Formula  Symmetry  Case  Method  Electron affinity (EA) [eV]  measured
CaCr(PO<sub>4</sub>)<sub>2</sub>  C2/m  (100)-oriented surface, terminated by O over O, from the bulk band edges  DFT-r2SCAN  7.4  -
C8H2Mn2O6  R-3  (11-20) surface, ending in MnO over O, from the bulk band edges  DFT-HSE06  2.5  -
Cu2InBSe4  I-4  (110) surface, ending in Se over CuIn, from the bulk band edges  DFT-r2SCAN  4.1  -
(1 0 0)-oriented double perovskite Ba2CoO6W surface  -  outermost layer half a plane of Ba, subsurface O, from the bulk band edges  r2SCAN+U  0.8  -
Ag2CuAsS4  I-4  (001) surface, ending in Cu (out of AgCu) over 2 S, from the bulk band edges  DFT-r2SCAN  4.8  -
FeTiTaO<sub>6</sub>  P4<sub>2</sub>nm  (110)-oriented surface, terminated by 3 O over Fe<sub>2</sub>Ti<sub>2</sub>Ta<sub>2</sub>O<sub>6</sub>, from the bulk band edges  r2SCAN+U  5.2  -
ordered SiSe<sub>1.5</sub>S<sub>0.5</sub>  Cm  (20-1)-oriented surface, terminated by Se over S, from the bulk band edges  r2SCAN+rVV10  3.7  -
half-Heusler ScPdSb  F-43m  (111) surface, ending in Sb over Pd, from the bulk band edges  DFT-HSE06  4.5  -
K<sub>5</sub>AuP<sub>2</sub>  P6<sub>3</sub>/mmc  (0001)-oriented surface, terminated by K over P, from the bulk band edges  r2SCAN+rVV10  1.0  -
In2O3  Pbcn  (010) surface, ending in O over 2 O, from the bulk band edges  DFT-HSE06  5.8  In2O3 (Ia-3): electron affinity 4.5 eV
CsYP2O7 (cesium yttrium pyrophosphate)  P21/c  (010)-oriented surface, terminated by O over O, from the bulk band edges  DFT-HSE06  -0.1  -
Ca2TaN3  Cmc21  (100) surface, ending in Ca over N, from the bulk band edges  DFT-HSE06  -0.5  -